Task: estimate the DFT-r2SCAN result for Al4Ca2Sr (Immm).
Answer: volume 27 A^3/atom

Q: What does DFT-r2SCAN give for SrLaMg2Co (P4/mmm)?
A: The volume is 28 A^3/atom.

Task: estimate the DFT-r2SCAN result for RaSi2O2N2 (Pbcn).
Answer: volume 14 A^3/atom

Q: What does r2SCAN+U give for MgCoF5 (Immm)?
A: The volume is 13 A^3/atom.

Task: estimate the DFT-r2SCAN result for Rh6MnMg5 (Cmmm).
Answer: volume 15 A^3/atom

Q: What does DFT-r2SCAN give for Ti2IrPd (P4/mmm)?
A: The volume is 15 A^3/atom.

Q: What does r2SCAN+U+rVV10 give for CsMn2SnBr8 (P-3)?
A: The volume is 33 A^3/atom.

Q: What does r2SCAN+U give for In2CeCsBr6 (R3)?
A: The volume is 43 A^3/atom.